Computed values

At the PBEsol level, Mo2CoRh5 (space group Amm2) shows a near-Fermi-level density of states (DOS, window half-width ≈ 0.4 eV) of 0.830 states/eV per atom, a near-EF spin polarization of 0.79 % and a mixing enthalpy with respect to P63/mmc MoCo₃ and P63/mmc MoRh₃ of 22.79 meV/atom.
At the r2SCAN level, As substituting for Se (site 2 of 2) in InAlSe2 (space group Cc) (1 in 16) (remark: doubtful: it relaxed to a cell whose proportions differ from the given one's by over 8%) shows a calculated largest gap near EF of 0.992 eV and a calculated energy gap between occupied and unoccupied states of 0.000 eV.